Simulation summary

ZrCoCuZn (F-43m) was studied in HSE06, where its E_f equals -0.31 eV per atom.

Within r2SCAN, InGa3SbAs3 (Pm) is found to have a mean atomic volume of 25.6 Å³ per atom.

orthorhombic W₂RuAl (No. 65) was studied in PBEsol, where its mean density of states in a window of roughly ±0.2 eV centred on E_F equals 0.802 states/eV per atom, its direction-averaged ω_p equals 6.088 eV and its ⟨ρλ⟩ (orientational average) equals 7.256 10⁻¹⁶ Ω m².

rhombohedral FrOsF₆ (No. 166) was studied in HSE06, where its E_f equals -2.30 eV per atom.

rhombohedral ordered In₀.₇₅Al₀.₂₅Sb₀.₅As₀.₅ (No. 160) (-2.4% biaxial strain in the (0001) plane) was studied in PBEsol, where its mean atomic volume equals 28.9 Å³ per atom.

hexagonal YTi₂Al₆ (No. 191) was studied in HSE06, where its single-crystal elastic constant C33 equals 149.4 GPa, its single-crystal elastic constant C44 equals 76.80 GPa, its Poisson's ratio (Voigt–Reuss–Hill average) equals 0.237, its polycrystalline longitudinal elastic wave velocity v_l equals 7.150 km/s, its transverse sound velocity v_t of the polycrystalline aggregate equals 4.196 km/s and its Debye temperature Θ_D from the average sound velocity equals 534.1 K.

KBaLaWO6 (F-43m) was studied in HSE06, where its mean atomic volume equals 15.8 Å³ per atom.

cubic YPdCd₄ (No. 216) (on the lattice of YPdAu4) was studied in HSE06, where its calculated energy band gap equals 0.00 eV.

tetragonal CaLaNi (No. 107) was studied in WC, where its calculated energy band gap equals 0.00 eV.

Within HSE06, orthorhombic ordered Zn₀.₅Cd₀.₅Ti₂O₅ (No. 38) is found to have a mean atomic volume of 13.9 Å³ per atom.

Within HSE06, monoclinic Ca₂Ga₃Si (No. 8) is found to have a mean density of states in a window of roughly ±0.2 eV centred on E_F of 0.308 states/eV per atom.

rhombohedral ordered In₀.₄Al₀.₆As₀.₄Sb₀.₆ (No. 160) (-4.5% biaxial strain in the (0001) plane, other dimensions held) was studied in HSE06, where its calculated direct gap E_g,dir equals 1.274 eV, its ΔE vs. the undeformed cell equals 57.05 meV atom⁻¹ and its direction-averaged in-plane stress σ_ip (positive for tension) equals -7.697 GPa.

Within WC, cubic ordered Si₀.₇₅Ge₀.₂₅ (No. 225) (remark: doubtful: the k-mesh, or the interpolation on it, may be too coarse) is found to have a mean density of states in a window of roughly ±0.2 eV centred on E_F of 0.449 states/eV per atom and a mean carrier speed at the Fermi energy of 14.42 10⁵ m/s.

tetragonal ScZr₃Sn₂ (No. 115) was studied in HSE06, where its calculated energy band gap equals 0.00 eV.

Within MACE-MPA-0 (machine-learned potential), rhombohedral BiGeTe₂ (No. 166) is found to have an E_f of -0.12 eV per atom.

Within r2SCAN, tetragonal Fr₅HF₄ (No. 87) is found to have a unit cell dimension a of 9.826 Å, a c of 6.214 Å, a mass density of 6.599 g/cm^3 and an average nearest-neighbor distance of 3.072 Å.

Within r²SCAN+SOC, Cd4SnS5 (I4/mmm) is found to have an E_f of -0.66 eV per atom.

Within SCAN0, trigonal SnPtS₄ (No. 164) (+4.5% uniaxial strain along [1-100], other dimensions held) is found to have a calculated direct gap E_g,dir of 2.890 eV.

Within WC, hexagonal Zn₃Ag (No. 187) (remark: doubtful) is found to have a mean density of states in a window of roughly ±0.2 eV centred on E_F of 0.207 states/eV per atom and a mean carrier speed at the Fermi energy of 12.05 10⁵ m/s.

Within PBEsol, trigonal SrLaZn₂Ga₂ (No. 164) is found to have a basal-plane ρλ of 19.78 10⁻¹⁶ Ω m², a product of resistivity and electron mean free path along the c direction of 23.97 10⁻¹⁶ Ω m², a Poisson's ratio (Voigt–Reuss–Hill average) of 0.226, a polycrystalline longitudinal elastic wave velocity v_l of 4.002 km/s, a transverse sound velocity v_t of the polycrystalline aggregate of 2.381 km/s and a Debye temperature Θ_D from the average sound velocity of 275.0 K.

cubic PdAg₃ (No. 221) was studied in r2SCAN, where its unit cell dimension a equals 4.049 Å, its mass density equals 10.76 g/cm^3, its average nearest-neighbor distance equals 2.863 Å and its minimum distance from Pd to any other atom equals 2.863 Å.

Within rSCAN, tetragonal LaNiZnGe₂ (No. 119) is found to have a mean density of states in a window of roughly ±0.2 eV centred on E_F of 0.284 states/eV per atom.

Within r²SCAN+rVV10, L10 MnAl (-0.5% uniaxial strain along [100]) is found to have a mean atomic volume of 13.3 Å³ per atom.

tetragonal Ca₂ZnPtN (No. 123) was studied in PBEsol, where its single-crystal elastic constant C33 equals 178.3 GPa, its single-crystal elastic constant C44 equals 45.93 GPa, its direction-averaged ω_p equals 4.432 eV, its Drude ħω_p (ab-plane component) equals 4.186 eV, its intraband plasma energy for polarisation parallel to the c axis equals 4.885 eV and its ⟨ρλ⟩ (orientational average) equals 14.42 10⁻¹⁶ Ω m².

HfTi2GeO8 (C2/m) was studied in PBEsol, where its mean atomic volume equals 10.6 Å³ per atom.

Within r²SCANh, LiGaSSe (I212121) (-2% biaxial strain in the (010) plane) is found to have a mean atomic volume of 21.0 Å³ per atom.

Within PBEsol, TaRu2Ti (Fm-3m) is found to have a total EPC strength λ of 0.792 and a mean free path of electrons at room temperature of 4.186 nm.

trigonal ordered Sn₀.₁₂₅Ge₀.₇₅Si₀.₁₂₅ (No. 156) was studied in PBEsol, where its lowest zone-center optical phonon frequency (negative if imaginary) equals 40.99 cm-1.

Within vdW-DF3-opt2, rhombohedral RbBiSTe (No. 160) (on the lattice of CsBiSTe) is found to have a calculated energy band gap of 1.27 eV.

Within HSE06, V2CuSi (P4/mmm) is found to have a lowest zone-center optical phonon frequency (negative if imaginary) of 182.0 cm-1.

Within r2SCAN, trigonal Sc₂HfRh₂ (No. 164) is found to have a mass density of 8.006 g/cm^3, an average nearest-neighbor distance of 2.748 Å, a unit cell dimension a of 4.456 Å, a c of 5.719 Å and a Rh-site bond length averaged over the 11 nearest neighbours of 2.876 Å.

Within rev-vdW-DF2, orthorhombic Rb₂GeAs₂ (No. 72) is found to have a calculated energy band gap of 0.68 eV.